Calculated properties

Within PBEsol, from the optical spectrum, YRuP (space group #129) (wavelength: 450, thickness: 10) is found to have a plasma energy of the free electrons of 3.06 eV.

NaSrPt (space group #62) (wavelength: 633, thickness: 10) was studied in PBEsol, from the optical spectrum, where its plasma energy of the free electrons equals 2.86 eV.